DFT results

a-InGaZnO4 (low density, 5.24 g/cc), Zn atom (neighbours O at 1.81, 1.83 and 2.02 Å; nearest metal Ga at 3.02 Å; 2.45 Å from the defect) at an O vacancy (charge +1; the missing O was bonded to 1 Ga and 3 Zn; nearest metals Ga at 1.8 Å, Zn at 2.5 Å, Zn at 2.5 Å, Zn at 2.7 Å and Zn at 3.7 Å); LAK on r2SCAN geometries (remark: not checked against measurements; a learned potential made the glass; the isotropic part lacks core polarization; this form is never the stable one in HSE06); ⁶⁷Zn isotropic hyperfine parameter A_iso: -11.3 MHz; smallest-magnitude principal value of the ⁶⁷Zn hyperfine tensor: -7.5 MHz; intermediate-magnitude principal value of the ⁶⁷Zn hyperfine tensor: -11.4 MHz; ⁶⁷Zn hyperfine principal value (largest in magnitude): -15.0 MHz